First-principles data

We ran PBEsol on HfSe<sub>8</sub>Sn<sub>3</sub> (Cmmm) and found that its calculated density is 6.405 g/cc, its mean nearest-neighbour (NN) spacing is 2.786 angstrom, its length of lattice vector a is 10.35 angstrom, its lattice constant b is 11.22 angstrom, its lattice parameter c is 5.207 angstrom and its avg. NN distance at the Sn site (8 neighbors) is 2.996 angstrom.

When TaNb3Co8 (P-4m2) (-2% biaxial strain in the (001) plane) is calculated with MACE-MPA-0 (machine-learned potential), the average volume per atom is 12.6 Å3/atom.